alpha-lead orthovanadate (space group C2)
functional: r2SCAN meta-GGA
elastic constant C46: -2.4 GPa

Sr3Ge2As4 (space group P2_1/c)
functional: r2SCAN+rVV10
elastic constant C44: 45.1 GPa
elastic constant C55: 43.6 GPa
elastic constant C66: 33.3 GPa
elastic constant C15: -12.1 GPa
elastic constant C25: 12.6 GPa
elastic constant C35: -0.7 GPa

Au4MgBa8 (space group C2/m)
functional: r2SCAN meta-GGA
elastic constant C46: 1.5 GPa

CrNi2Se6 (space group C2/m)
functional: r2SCAN+rVV10
elastic constant C46: -2.6 GPa

CuMgO2 (space group Cmme)
functional: r2SCAN meta-GGA
elastic constant C44: 98.3 GPa
elastic constant C55: 63.6 GPa
elastic constant C66: 107 GPa

PtPd4Co (space group C2/m)
functional: r2SCAN meta-GGA
elastic constant C11: 309 GPa
elastic constant C12: 149 GPa
elastic constant C13: 126 GPa
elastic constant C22: 296 GPa
elastic constant C23: 127 GPa
elastic constant C33: 326 GPa

SnCo2Sc2 (space group Cmmm)
functional: r2SCAN meta-GGA
elastic constant C11: 124 GPa
elastic constant C12: 80.4 GPa
elastic constant C13: 80.6 GPa
elastic constant C22: 187 GPa
elastic constant C23: 59.0 GPa
elastic constant C33: 130 GPa

Zn5Rh6Zr (space group Cmmm)
functional: r2SCAN meta-GGA
elastic constant C44: 100 GPa
elastic constant C55: 94.8 GPa
elastic constant C66: 54.7 GPa

Pd3Ir2 (space group R-3m)
functional: r2SCAN meta-GGA
elastic constant C11: 428 GPa
elastic constant C12: 186 GPa
elastic constant C13: 149 GPa
elastic constant C33: 404 GPa
elastic constant C44: 77.2 GPa
elastic constant C14: -28.4 GPa

La3CuO6 (space group Cmc21)
functional: r2SCAN meta-GGA
elastic constant C44: 28.8 GPa
elastic constant C55: 30.1 GPa
elastic constant C66: 31.6 GPa

La4CBi2 (space group I4/mmm)
functional: r2SCAN+rVV10
elastic constant C11: 114 GPa
elastic constant C12: 20.9 GPa
elastic constant C13: 29.6 GPa
elastic constant C33: 119 GPa
elastic constant C44: 10.1 GPa
elastic constant C66: 29.2 GPa

Al3TiSc5 (space group P6_3/mcm)
functional: r2SCAN meta-GGA
elastic constant C11: 151 GPa
elastic constant C12: 64.3 GPa
elastic constant C13: 25.4 GPa
elastic constant C33: 159 GPa
elastic constant C44: 52.4 GPa